Q: What does DFT (r2SCAN) give for an O atom (bonded to 3 In and 1 Zn; 3.01 Å from the defect) at an O vacancy (charge 0; the missing O was bonded to 3 In and 1 Zn; nearest metals Zn at 1.9 Å, In at 2.1 Å, In at 2.2 Å, In at 2.7 Å and Zn at 3.3 Å) in In-Zn-O in the amorphous phase (In:Zn at. ratio 1:1) (remark: such values missed their lab check; a learned potential made the glass; the structure isn't a minimum in HSE06; it may ionize in a larger cell)?
A: The ¹⁷O quadrupolar coupling constant C_Q is -2.30 MHz and the EFG asymmetry parameter η is 0.83.

Q: What does transition-state theory with Eckart tunneling on PW6B95-D3(BJ)//ωB97X-D3(BJ) give for the gas-phase reaction Ru(C2H5)Cp(CO)2 + SiF(OSiH3)3 → RuCpF(CO)2 + Si(OSiH3)3(CH2CH3) (second reactant: a molecular model of a fluoride; surface modeled: silica) (remark: not checked against measurements; part of the path wasn't followed, so the barrier may be higher)?
A: The log₁₀ of the rate coefficient in cm³ molecule⁻¹ s⁻¹ at 100 °C in the high-pressure limit is -43.7, the log₁₀ of the rate coefficient in cm³ molecule⁻¹ s⁻¹ at 200 °C in the high-pressure limit is -38.0, the log₁₀ of the rate coefficient in cm³ molecule⁻¹ s⁻¹ at 300 °C in the high-pressure limit is -34.3 and the log₁₀ of the rate coefficient in cm³ molecule⁻¹ s⁻¹ at 400 °C in the high-pressure limit is -31.7.

Q: What does DFT (LDA) give for wurtzite GaN in which Mg replaces 6.25% of the cations and 2.08% of the N sites are left vacant for charge compensation (zero external stress, random alloy modelled by one Ga45Mg3N47 SQS) (remark: not checked against measurements)?
A: The a is 3.172 Å and the c lattice parameter is 5.153 Å.

Task: estimate the rev-vdW-DF2 result for CHOH_ad → HCO_ad + H_ad on IrSi (011) (Si-terminated, axes b < a < c).
Answer: O-H bond length in the transition state (breaking bond) 1.23 Å, rigid-slab imaginary frequency at the first-order saddle point, given as a positive number 1233 1/cm, q_ads(TS), net Bader charge -1.11 e and ΔZPE‡ (forward) -0.16 eV

Q: What does RPBE//r2SCAN+rVV10 give for the reaction YCl* + F* + SiCl4(g) → YCl2* + SiFCl3(g) at a top Y atom (originally bonded to 8 F) on YF3(010) surface (1.66 nm^2 surface supercell) (remark: not checked against measurements)?
A: The reaction energy of the ligand's uptake is -0.13 eV.

Q: What does rev-vdW-DF2 with HSE06 band edges give for Sb on the Ga site in wurtzite GaN (each chemical potential set to the energy per atom of the pure element) (remark: not checked against measurements)?
A: The midgap formation energy is 3.11 eV and the defect charge state q (EF at midgap) is 2 e.

Q: What does PBEsol ΔSCF on r2SCAN+rVV10 geometries give for a Cl atom (bonded to Mo, and to Ti of the surface; one of 2 alike) of intact adsorbed MoO2Cl2 on bare C54-TiSi2(001) (coverage 0.64 per nm²) (remark: not checked against measurements; the thin slab distorts; the surface is metastable, as it has a lower form; partly dissociated, with a bond stretched by over 18%; at best metastable, as a reacted form is lower)?
A: The ΔEB(Cl 2p3/2) relative to Mo-bonded Cl in MoO2Cl2 gas with the surface's pre-adsorption work function added is -4.04 eV.

Q: What does ωB97M-V//ωB97X-D3(BJ) give for the fragmentation pathway [OsOCl4]⁺ → OsOCl3 + [Cl]⁺ (gas phase) (remark: not checked against measurements; far from the other functionals)?
A: The dissociation energy (T = 0 K) is 4.73 eV.

Q: What does ωB97X-D3(BJ) give for gaseous MoSF2⁺ (doublet, cation of: difluorosulfidomolybdenum)?
A: The R_Mo–S is 2.023 Å, the molybdenum–fluorine distance (centre to ligand) is 1.789 Å, the angle F-Mo-F is 127 deg and the F-Mo-S bond angle is 109 deg.

Task: estimate the HSE06//r2SCAN+rVV10 result for H/AlN(10-10) with 13.0 H atoms nm⁻² adsorbed on the originally clean surface (0.93 nm^2 surface supercell).
Answer: vacuum-level shift ΔE_vac from the unmodified surface, with the slab-interior potential as reference 1.19 eV

Task: estimate the r2SCAN molecular dynamics result for the recoil ejection of H from the surface of Si(111), with one OH on each top Si atom (T = 0 K, cell area A = 1.15 nm², outward recoil ⊥ surface, H bound to 1 surface O, height −0.01 Å relative to the topmost atom) (remark: this method missed its lab check on differences between elements' cohesive energies; from the kinematics of one elastic head-on hit from behind, so not a sputtering threshold).
Answer: He ion energy at which the maximum energy transfer equals the threshold recoil energy 8.17 eV, Ne ion energy at which the maximum energy transfer equals the threshold recoil energy 29.0 eV, Ar ion energy at which the maximum energy transfer equals the threshold recoil energy 54.7 eV, Kr ion energy at which the maximum energy transfer equals the threshold recoil energy 112 eV, Xe ion energy at which the maximum energy transfer equals the threshold recoil energy 174 eV and lowest primary electron energy able to impart the threshold recoil 2.41 keV

Q: What does transition-state theory on rev-vdW-DF2//r2SCAN+rVV10 give for the reaction [C5H7O2]* + Mo(NtBu)2(NMe2)2 → NMe2* + [C5H7O2]Mo(NtBu)2(NMe2)* (Mo(NtBu)2(NMe2)2 = bis(tert-butylimido)bis(dimethylamido)molybdenum) at a full inhibitor layer of acetylacetone (enol) (bound by Hacac → C5H7O2* + ½ H2; 2.7 per nm²), less one molecule per cell, on clean W(110) surface (surface cell area 1.48 nm², p = 10 Pa) (remark: not checked against measurements; from a constrained structure, not a true saddle; with estimated vibrations)?
A: The lg(r_net / s⁻¹) per site, competing pathways excluded, T = 150 °C is -26.4, the lg(r_net / s⁻¹) per site, competing pathways excluded, T = 250 °C is -22.7 and the lg(r_net / s⁻¹) per site, competing pathways excluded, T = 350 °C is -20.1.

Q: What does LAK give for LuCd2 (space group P6/mmm) (remark: not checked against measurements; the lattice has imaginary phonons at 295 K in one or more functionals)?
A: The total Fermi surface area, summed over both spins is 28.8 Å⁻², the average Fermi velocity is 8.08 ×10⁵ m/s and the N(EF) is 0.583 states/(eV atom).

Q: What does hybrid DFT (HSE06) give for a single N-for-O substitution in an amorphous oxide with cation composition In:Ga:Zn = 2:3:1 (O site originally coordinated by Ga (1.87 Å) and two In (2.12 and 2.14 Å)) (remark: a learned potential made the glass; not checked against measurements, and a related check on crystals missed; a single hole may be bound too weakly; one site in one model)?
A: The effective Hubbard correlation energy U of the defect is -0.19 eV.

Q: What does DFT (r2SCAN) give for a Ga atom (bonded to 4 O; 3.66 Å from the defect) at interstitial H (charge -1; as H on metal; nearest metals Ga at 1.5 Å, Ga at 2.5 Å, In at 2.5 Å, Ga at 3.0 Å and Ga at 3.2 Å) in amorphous In-Ga oxide (In:Ga = 1:5) (remark: such values missed their lab check; a learned potential made the glass; usually not the lowest form at this charge; includes a lasting rearrangement of the glass)?
A: The ⁷¹Ga QCC (C_Q) is -19.3 MHz and the EFG asymmetry parameter η is 0.82.

Task: estimate the hybrid DFT (HSE06) result for Ta on the Ga site in ZnInGaO4 (space group R3m) (ordered host, defect in charge state +2) (remark: its small supercell probably lowers the symmetry).
Answer: Ta self-force constant along the softest principal axis 32.5 eV/Å², intermediate principal value of the onsite force-constant tensor Φii of the tantalum atom 47.2 eV/Å² and on-site IFC of Ta (stiffest axis) 47.2 eV/Å²

Task: estimate the G0W0@r2SCAN + r2SCAN relaxation energies result for P on the Ca site in CaF2 (space group Fm-3m) (remark: an unsure finite-size correction; the host's gap may be too narrow; not converged with the cell's size; not checked against measurements).
Answer: (3+/+) defect level above the top of the valence band 5.19 eV

Q: What does LAK with a full core hole on r2SCAN geometries give for an O atom (neighbours In at 2.13 Å (which has 5 O), In at 2.24 Å (5 O), In at 2.29 Å (5 O), In at 2.52 Å (6 O); 2.71 Å from the defect) at an O vacancy (charge +2; the missing O was bonded to 3 In; nearest metals In at 2.2 Å, In at 2.4 Å, In at 2.6 Å, In at 3.2 Å and In at 3.6 Å) in amorphous In2O3 (1 eV broadening, energy scale calibrated to ZnO's measured peak) (remark: not checked against measurements; a learned potential made the glass)?
A: The σ_peak (O K-edge absorption, 1st of 5 peaks) is 0.99 Mb, the cross section at the 2nd of 5 maxima in the O K-edge NEXAFS is 0.77 Mb, the O K-edge NEXAFS cross section at the 3rd of 5 maxima is 0.65 Mb, the O K-edge XAS intensity at the top of peak 4 of 5 (as a cross section) is 0.38 Mb and the O K-edge XAS intensity at the top of peak 5 of 5 (as a cross section) is 0.40 Mb.

Task: estimate the DD-RSH-CAM result for K on the Sn site in cassiterite (SnO2).
Answer: closest potassium–oxygen distance, charge state -3 2.31 Å and distance of the K atom from the lattice site, charge -3 0.09 Å

Q: What does r2SCAN on HSE06 geometries give for the vacancy–B complex (V_C–B_Si) in 4H-SiC (4H polytype, charge 0, spin 1/2, on the hexagonal site of C and the quasi-cubic site of Si, about Cs symmetry, nucleus: B with 3 C at 1.63 to 1.64 Å, part of the defect, 3.54 Å from the atom with the most spin)?
A: The e²qQ/h for ¹¹B is 4.04 MHz and the integrated spin magnetization in the atom's Voronoi volume is 0.003 electrons.

Task: estimate the r2SCAN+rVV10 result for the band of the Si-O stretch of OH bonded to Si (mixed with the motion of the slab's own bonds; 3 modes per cell) at the reacting site before the step O-H* + Si(nPr)(OMe)3 → O-Si(nPr)(OMe)2* + MeOH on OH-terminated amorphous SiO2 (4.1 OH nm⁻²) (supercell cross-section 1.5 nm²) (remark: such values missed their lab check in r2SCAN+rVV10; one small patch, and a learned potential made the glass; less sure, as it couples to atoms that were held).
Answer: harmonic freq. (intensity-weighted avg.) 953 1/cm and harmonic frequency ω of the deuterated analog (D for H) 945 1/cm

Task: estimate the r2SCAN ΔSCF on r2SCAN+rVV10 geometries result for a Si atom (in C3H7Si; bonded to C, and to 4 Mo of the surface) of reacted Si(nPr)Cl3 (split into C3H7Si (on Mo) and 3 × Cl (on Mo)) on bare Mo(110) (coverage 0.89 per nm²) (remark: its lab check passed, but had no case like this; other products may be lower).
Answer: binding energy Eb of the silicon 2p3/2 level with respect to the Fermi energy after calibration to one experimental line 98.52 eV

Q: What does ωB97M-V//PBE0-D3(BJ) give for the gas-phase reaction Si(NMe2)3(OPh) → Si(NMe2)3 + OPh (remark: not checked against measurements)?
A: The reaction enthalpy for bond cleavage at 298 K is 451.1 kJ/mol, the Gibbs free energy change of the reaction at 298 K and 1 bar is 389 kJ/mol, the Gibbs free energy change of the reaction at 500 K and 1 bar is 344 kJ/mol and the Gibbs free energy change of the reaction at 700 K and 1 bar is 300 kJ/mol.

Q: What does r2SCAN-D4//ωB97X-D3(BJ) give for the gas-phase dissociative ionization e⁻ + MgCp(SMe) → Mg(SMe) + Cp⁺ + 2 e⁻ (remark: not checked against measurements)?
A: The thermochemical threshold at 0 K is 11.61 eV.